First-principles data

Compound  Space group  Theory  Result
LaPN₂  C2/c, No. 15  r²SCAN  elastic constant (C46) -8.9 GPa
GaPdYb  Pnma, No. 62  r²SCAN  elastic constant (C44) 40.5 GPa; elastic constant (C55) 24.7 GPa; elastic constant (C66) 13.3 GPa
V₃BiBa₂O₁₁  P2₁/c, No. 14  r²SCAN  elastic constant (C11) 120 GPa; elastic constant (C12) 42.1 GPa; elastic constant (C13) 33.6 GPa; elastic constant (C22) 148 GPa; elastic constant (C23) 42.6 GPa; elastic constant (C33) 82.9 GPa
ThCr2Si2-type Rh₂BaAs₂  I4/mmm, No. 139  r²SCAN  elastic constant (C11) 150 GPa; elastic constant (C12) 56.0 GPa; elastic constant (C13) 59.2 GPa; elastic constant (C33) 103 GPa; elastic constant (C44) 34.8 GPa; elastic constant (C66) 72.5 GPa
V₂CsSbO₈  P2₁/c, No. 14  r²SCAN  elastic constant (C44) 7.2 GPa; elastic constant (C55) 28.9 GPa; elastic constant (C66) 17.9 GPa; elastic constant (C15) 6.0 GPa; elastic constant (C25) -0.6 GPa; elastic constant (C35) 6.7 GPa
OsNa₅O₆  C2/m, No. 12  r²SCAN  elastic constant (C46) -1.6 GPa
La5Au3Al17  I4mm  r²SCAN  elastic constant (C11) 138 GPa; elastic constant (C12) 40.8 GPa; elastic constant (C13) 65.6 GPa; elastic constant (C33) 136 GPa; elastic constant (C44) 57.0 GPa; elastic constant (C66) 49.8 GPa
Ga₂Cu₂MgCa  P3̄m1, No. 164  r²SCAN  elastic constant (C11) 159 GPa; elastic constant (C12) 48.3 GPa; elastic constant (C13) 26.4 GPa; elastic constant (C33) 105 GPa; elastic constant (C44) 30.8 GPa; elastic constant (C14) 7.6 GPa